CoH(PF3)4* dissociation to Co(PF3)4* + H* over Si-precovered, Si-terminated CoSi2(111) (6.1 adatoms/nm²) (1.49 nm² of surface per periodic cell) was studied in rev-vdW-DF2 (remark: the barrier may be too low, as DFT didn't follow the whole path), where its transition-state Co–H bond length for the bond being broken equals 2.28 Å, its imaginary frequency of the transition state (magnitude, rigid slab) equals 24 cm^-1, its Q_ads^TS (Bader, net) equals -0.98 e and its ΔZPE‡ (forward) equals -0.09 eV.